Compound; Space group; Case; Method; Remark; Result
gaseous BBr3(thf); -; name: tribromo(tetrahydrofuran)boron; binary-encounter-Bethe (BEB) theory on G0W0 levels//ωB97X-D3(BJ); this method missed its lab check; peak total electron-impact ionisation cross-section 27.4 Å²
alpha-cristobalite SiO2 (101) surface carrying 4.9 × 10¹⁴ single silanols/cm²; -; "band of the rock of CH2 bonded to C and N (mixed with the rock of CH3 bonded to C; the highest in wavenumber of 3 such; 2 modes per cell) at the reacting site after the step O-H* + Hf(NEt2)4 → O-Hf(NEt2)3* + HNEt2, 1.6 nm² per periodic cell"; PBEsol; "such values missed their lab check in r2SCAN+rVV10; the product may have lower forms"; intensity-weighted average harmonic wavenumber 1163 cm^-1
hydroxylated rutile SnO2(110), with 4.7 terminal OH and 4.7 bridging OH per nm²; -; "Ga atom (in CH3Ga; bonded to C, and to 4 O of the surface) of the adsorbed product of the step O-H* + O-GaMe2* → (O)2GaMe* + CH4 (earlier: GaMe3 binds at O-H and loses Me as CH4), coverage 0.78 per nm²"; r2SCAN+rVV10; the product may have lower forms; "Ga-C bond distance 1.94 Å; shortest Ga–O bond length to the surface 2.04 Å; largest Ga(adsorbate)–O(surface) bond distance 2.15 Å; vertical distance above the highest heavy atom of the adsorbate-free surface 0.3 Å"
transfer of H from adsorbed Ir(Me-amd)(CO)2 to the surface, giving Ir(CH3NC(CH3)NCH2)(CO)2* and H*, on Ir(111) carrying 7.4 O per nm²; -; 1.61 nm² cell, Me-amd: N,N'-dimethylacetamidinate; harmonic transition-state theory on r2SCAN+rVV10//rev-vdW-DF2; "the same calculation in rev-vdW-DF2 missed its lab check on clean surfaces' barriers; may be too fast, as any rise to the separated fragments isn't counted"; "log10(k_f/s⁻¹) at 200 °C 7.7; log10(k_f/s⁻¹) at 300 °C 8.9; log10(k_f/s⁻¹) at 400 °C 9.8; log₁₀ of the reaction probability per gas-surface collision at 300 °C, without blocking by the layer 0.0"
monoclinic HfO2; P21/c; Ba on Hf's site next to a vacancy of O, on the O site with 3 Hf neighbours at a mean 2.08 Å, net spin 0 μB at charge +2 and 1 μB at charge +1; HSE06; "one charge is never the lowest (negative U); one vibration describes it poorly; such values missed their lab check"; "energy of the effective phonon mode at charge +2, 1D configuration coordinate for the +2/+1 transition 56 meV; energy of the effective phonon mode at charge +1, 1D configuration coordinate for the +2/+1 transition 30 meV"
gallium interstitial in amorphous LaAlO3; -; net charge +1, mean of per-cell minimum-energy sites; r2SCAN; a learned potential made the glass; "Ga Bader charge 0.75 e; N↑ − N↓ 0.0 μ_B"
bare hexagonal La2O3(0001); -; "F atom (in ClF; bonded to Cl) of reacted ClF3 (split into ClF (on La) and 2 × F (on La)), coverage 0.83 per nm²"; HSE06 ΔSCF on r2SCAN+rVV10 geometries; "its lab check passed, but had no case like this; other products may be lower; a little less sure, as it converged slowly"; F 1s core-level binding energy (CLBE, from the surface's pre-adsorption vacuum level, aligned to one measured peak) 690.01 eV
unpassivated (10-10) face of wurtzite ZnO; -; ordered monolayer of the amine C4H11N (R-NH2 → RNH2*, R = butyl), 3.98 molecules per square nanometre, with 2 in the computational cell; BEEF-vdW on rev-vdW-DF2 geometries; not checked against measurements; monolayer formation energy per molecule from the uncoated substrate and the vapor (negative values favorable) -1.26 eV